hemusite (Cu6SnMoS8) | HSE06 | hole Fermi surface complexity factor (HSE06) 2.6 | m_h* in the lightest direction (HSE06) 1.17 mₑ | largest principal hole effective mass (HSE06) 1.17 mₑ | minimum vertical separation between the two highest valence bands near the VBM (HSE06) 0.01 eV | assured hole complexity factor calculated with the HSE06 hybrid functional 2.6 | assured HSE06 hole DOS effective mass 2.21 mₑ
Nb2 O4 Sr1 [Pbcm, #57] | HSE06 | hole Fermi surface complexity factor (HSE06) 1.0 | m_h* in the lightest direction (HSE06) 0.58 mₑ | largest principal hole effective mass (HSE06) 0.85 mₑ | minimum vertical separation between the two highest valence bands near the VBM (HSE06) 0.34 eV | assured hole complexity factor calculated with the HSE06 hybrid functional 1.0 | assured HSE06 hole DOS effective mass 0.64 mₑ
SnAs2S6 [R3] | HSE06 | hole Fermi surface complexity factor (HSE06) 3.2 | m_h* in the lightest direction (HSE06) 1.51 mₑ | largest principal hole effective mass (HSE06) 1.54 mₑ | minimum vertical separation between the two highest valence bands near the VBM (HSE06) 0.20 eV | assured hole complexity factor calculated with the HSE06 hybrid functional 3.2 | assured HSE06 hole DOS effective mass 3.29 mₑ
F1 Li4 O4 V1 [Cc, #9] | HSE06 | hole Fermi surface complexity factor (HSE06) 1.0 | m_h* in the lightest direction (HSE06) 5.36 mₑ | largest principal hole effective mass (HSE06) 15.1 mₑ | minimum vertical separation between the two highest valence bands near the VBM (HSE06) 0.00 eV | assured hole complexity factor calculated with the HSE06 hybrid functional 0.8 | assured HSE06 hole DOS effective mass 5.35 mₑ